Calculated properties

Calculations on 1H-NbS2 monolayer, free-standing, with one top-side S point vacancy and one Re atom (as adsorbed, incident from above) with rev-vdW-DF2 yield a Re Bader charge of 0.06 e, a Re magnetic moment (Hirshfeld) of 0.00 μ_B, a total spin magnetic moment of 0.0 μ_B, a d_min(Re–S) of 2.35 Å and a d_min(Re–Nb) of 2.45 Å.